crystal; symmetry; case; theory; remark; net spin on all the Hf atoms [electrons]; net spin on all the Li atoms [electrons]; net spin on all the O atoms [electrons]
monoclinic HfO2; P21/c; Li on Hf's site, charge -2, spin 1/2, about C1 symmetry; r2SCAN on HSE06 geometries; this charge is never the stable one; -0.03; 0.00; 1.03